Simulation summary

With vdW-DF2, we obtain for MeOH adsorbed on Ir(111), with a quarter layer of O in fcc hollows (2×2) (adsorbed as the whole molecule, 0.98 per square nanometre) a shortest bond from adsorbate O to surface Ir of 2.38 Å.